Simulation summary

Q: What does DFT (r2SCAN) give for an ordered W0.8Mo0.2(010) slab (Fmmm) (8.9-Å-thick slab) (remark: doubtful: it includes the strain energy of another functional's geometry)?
A: The specific surface energy is 3.5 J/m^2.

Task: estimate the DFT (r2SCAN) result for an ordered Hg0.4Zn0.6S(11-20) slab (R3m) (7.8-Å-thick slab).
Answer: specific surface energy 0.3 J/m^2

Measurements on In (I4/mmm) find a mean surface energy of 0.674 J/m² (high temperature, near melting point).
Q: What does DFT-PBEsol give for the (0001) surface of In (P63/mmc) (19.0 Å film)?
A: The specific surface energy is 0.4 J/m^2.

Experimentally, W (Im-3m) has a mean surface energy of 2.9 J/m².
Task: estimate the optB86b-vdW result for the (111) surface of W (Im-3m) (5.5 Å film) (remark: doubtful: it includes the strain energy of another functional's geometry).
Answer: specific surface energy 4.0 J/m^2

When Y2O3 (cubic, Ia-3) is measured, the mean surface energy is 1.66 J/m² (surface enthalpy).
Q: What does DFT-PBE give for a hexagonal Y2O3(11-20) slab (P-3m1) (7.3-Å-thick slab) (remark: doubtful: it includes the strain energy of another functional's geometry)?
A: The specific surface energy is 1.3 J/m^2.

Q: What does DFT (r2SCAN) give for a Nb2O5(010) slab (Pmmn) (12.8-Å-thick slab)?
A: The specific surface energy is 0.8 J/m^2.

Task: estimate the DFT (LDA) result for a VIrO4(100) slab (Cmmm) (6.3-Å-thick slab).
Answer: specific surface energy 1.2 J/m^2

Task: estimate the rSCAN result for a Te5Se(100) slab (P2) (17.4-Å-thick slab) (remark: doubtful: it includes the strain energy of another functional's geometry).
Answer: specific surface energy 0.4 J/m^2

Task: estimate the DFT (r2SCAN) result for a V3B2(100) slab (P4/mbm) (8.5-Å-thick slab).
Answer: specific surface energy 4.2 J/m^2

Q: What does PBE+D3 give for an Au2S3(010) slab (Fdd2) (7.2-Å-thick slab) (remark: doubtful: it includes the strain energy of another functional's geometry)?
A: The specific surface energy is 0.7 J/m^2.

Task: estimate the DFT (LDA) result for a Nb2CN(110) slab (P4/mmm) (8.8-Å-thick slab) (remark: doubtful: it includes the strain energy of another functional's geometry).
Answer: specific surface energy 1.8 J/m^2

Task: estimate the WC result for an orthorhombic FeB4(010) slab (7.9-Å-thick slab) (remark: doubtful: it includes the strain energy of another functional's geometry).
Answer: specific surface energy 3.8 J/m^2

Q: What does DFT-PBEsol give for an ordered In0.5Al0.5P0.5Sb0.5(11-20) slab (P3m1) (8.5-Å-thick slab)?
A: The specific surface energy is 0.3 J/m^2.

Q: What does PET-OMAD-S (machine-learned potential) give for a GaInAlN3(100) slab (C2/m) (15.0-Å-thick slab)?
A: The specific surface energy is 2.1 J/m^2.

Q: What does revPBE give for the (11-20) surface of MgZnO2 (P3m1) (8.2 Å film) (remark: doubtful: it includes the strain energy of another functional's geometry)?
A: The specific surface energy is 1.0 J/m^2.

Q: What does MACE-MPA-0+D3(BJ) (machine-learned potential) give for the (110) surface of SrCaPCl (P4/mmm) (12.1 Å film)?
A: The specific surface energy is 0.5 J/m^2.